Computed values

* La2CCl (R-3m): HSE03+SOC electronic DOS in a window of about ±0.2 eV centered on the Fermi energy 0.367 states/eV per atom, average band velocity magnitude at E_F 5.278 10⁵ m/s
* HfNbTi2N2 (hafnium niobium titanium nitride) (Pm), constrained to the HfZrTi2N2 lattice: WC electronic DOS in a window of about ±0.2 eV centered on the Fermi energy 0.496 states/eV per atom
* B3N2P (I-4m2): DD-RSH-CAM theoretical E_gap 2.40 eV
* PbCd5Te6 (lead cadmium telluride) (R3): r2SCAN ΔH_f -0.50 eV/atom
* BaAgSbSe3 (P2_1/m): LDA (remark: doubtful: it includes the strain energy of another functional's geometry) ΔH_f -0.81 eV/atom
* wurtzite AlSb (P63mc): PBEsol theoretical lowest direct band-gap energy E_dir 0.955 eV [measured: AlSb (zincblende, F-43m): smallest direct gap 2.3 eV (0 K, at zone centre)]
* BSe (P63/mmc): rev-vdW-DF2 average volume per atom 13.4 A^3/atom
* HfTiWSi6 (P2): r2SCAN average volume per atom 14.4 A^3/atom
* CaC2N2Se2 (C2/c): r²SCAN+SOC average volume per atom 18.9 A^3/atom
* LiO8 (lithium oxide) (Cm), external pressure of 1.5 GPa: r2SCAN (remark: doubtful: two programs disagree under PBEsol) length of lattice vector b 5.819 Å, longest Li bond length in the first coordination shell 2.195 Å
* Li2SnGeS4 (I-42m): HSE06 theoretical lowest direct band-gap energy E_dir 2.448 eV
* TlCu3O2 (P-3m1): MACE-MPA-0 (machine-learned potential) (remark: without LO-TO splitting) top zone-centre optical mode 556 cm⁻¹
* Sr3W2O9 (strontium tungsten oxide) (R-3m): PBEsol G_Hill 65.88 GPa, isotropic Young's modulus in the Voigt–Reuss–Hill (VRH) scheme 167.5 GPa, C11 239.8 GPa, C12 78.11 GPa, C13 68.73 GPa, C33 196.1 GPa
* intermetallic HfNb3 (P4/mmm): PBEsol (remark: without LO-TO splitting) top zone-centre optical mode 192 cm⁻¹
* intermetallic InSnBi (F-43m): r2SCAN lattice parameter along the a axis 7.404 Å, ρ_calc 7.241 g/cc, average distance from each atom to its closest neighbor 3.206 Å, mean bond length at the Bi site for 4-fold coordination 3.206 Å
* Ga5As4Sb (I-4m2): PBEsol ΔH_f -0.26 eV/atom